crystal	symmetry	case	method	remark	ionization potential [eV]
C24H26Cd2N4O10	P-1, No. 2	(0 1 0) surface plane, terminated by H (out of HO), with H (out of CH2O2), CH (out of CH2), H (out of CH2), Cd, CHO2 (out of CH2O2), O (out of HO) and HN beneath, from the bulk band edges	hybrid DFT (HSE06)	-	6.25
WBa2O3F4	Cc, No. 9	(0 1 0) surface plane, BaO-terminated, with F beneath, from the bulk band edges	DFT (r2SCAN)	-	7.83
MnF5	P21, No. 4	(0 0 1) surface plane, terminated by half a plane of F, with F, Mn, half a plane of F and F beneath, from the bulk band edges	hybrid DFT (HSE06)	The electron affinity lies outside the usual range, so it may be wrong	11.51
ordered Sr1.5Ca0.5Ge	Ibam, No. 72	(0 1 1) surface plane, Ge-terminated, with Sr beneath, from the bulk band edges	DFT (r2SCAN)	-	3.44